We ran r2SCAN meta-GGA on CrMnFeC [Pna21, No. 33] and found that its shear modulus is 114 GPa and its Young's modulus is 274 GPa.
We ran r2SCAN meta-GGA on MoCoB [Pnma, No. 62] and found that its shear modulus is 195 GPa and its Young's modulus is 489 GPa.